First-principles data

DFT (PBEsol) run on TiGeSi2O8 [Immm], (001)-plane biaxial strain: -1.6% finished: static relative permittivity = 20.9
DFT (PBEsol) run on half-Heusler ZrCoAs, (001)-plane biaxial strain: +1.2% finished: V/N = 16.3 Å^3/atom
r2SCAN+rVV10 run on PbTaNbO6 [Cm] finished: average electron effective mass = 1.15 m_e
HSE06 hybrid DFT run on TiZnGa [P-6m2] finished: single-crystal elastic constant C13 = 58.47 GPa, single-crystal elastic constant C33 = 220.1 GPa, single-crystal elastic constant C44 = 92.50 GPa, Poisson's ratio (Voigt–Reuss–Hill average) = 0.213, longitudinal sound speed in the polycrystalline material = 5.956 km s⁻¹, transverse acoustic velocity v_T in polycrystalline form = 3.599 km s⁻¹
AM05 run on ScIr3B2 [P6/mmm] finished: D(E) averaged from about 0.4 eV below to about 0.4 eV above E_F = 0.425 states/eV per atom
PET-OMAD-S (machine-learned potential) run on Y3Ag2In [P4/mmm] finished: shear modulus (VRH average) = 25.61 GPa, E_Hill = 67.93 GPa, single-crystal elastic constant C11 = 83.81 GPa, single-crystal elastic constant C12 = 55.09 GPa, single-crystal elastic constant C13 = 55.65 GPa, single-crystal elastic constant C33 = 85.91 GPa
vdW-DF2 run on Ti3MoGa2 [P2/m] finished: D(E) averaged from about 0.4 eV below to about 0.4 eV above E_F = 0.622 states/eV per atom
PET-OMAD-S (machine-learned potential) run on Zn3Ga2Se6 [R3], uniaxial strain ∥ [0001]: +1% finished: strain energy per atom = 0.692 meV atom⁻¹, uniaxial stress σ (positive in tension) = 0.932 GPa
RPA@r2SCAN run on HfS [P63/mmc] (remark: doubtful: it includes the strain energy of another functional's geometry) finished: heat of formation = -1.57 eV atom⁻¹
HSE06 hybrid DFT run on WCo [Pmma] finished: V/N = 12.7 Å^3/atom
DFT (PBEsol) run on Hf2GePtS8 [C2/m] finished: orientationally averaged effective hole mass (harmonic average) = 0.553 m_e, shear modulus (VRH average) = 29.21 GPa, E_Hill = 71.93 GPa, Poisson's ratio (Voigt–Reuss–Hill average) = 0.231, longitudinal sound speed in the polycrystalline material = 3.762 km s⁻¹
PET-OMat-S (machine-learned potential) run on K2ThCu2S4 [C2/m], (100)-plane biaxial strain: +1% finished: V/N = 23.8 Å^3/atom